DFT results

Crystal, Space group, Method, Calculated fundamental gap including spin–orbit effects [eV]
Zr2Pt3Zn, P4mm, r²SCAN, 0.00
PPt3Sr4, Pmm2, r²SCAN, 0.00
CuPt2Zn6, C2/m, r²SCAN, 0.00
Ag5Au6, C2/m, r²SCAN, 0.00
Mn3NiIr12, P4/mmm, r²SCAN, 0.00
AgIrO6Pd, P-31c, r²SCAN, 0.00
CoScSn, Cmcm, r²SCAN, 0.00
VPd2Pt5, Pbam, r²SCAN, 0.00
BIrMgNi2, P4/mmm, r²SCAN, 0.00
HfRb3S6Y2, C2/m, r2SCAN+rVV10, 0.00
MgO8Zn7, P3m1, HSE06, 2.80
Au2BaLa, P21/m, r²SCAN, 0.00
Al2PuSi2, Imma, r²SCAN, 0.00
NbSn2Ti5, I4/mmm, r²SCAN, 0.00
Cu2InTeS2, Cc, r²SCAN, 0.00
Au5BiSi2Sr, P4/mmm, r²SCAN, 0.00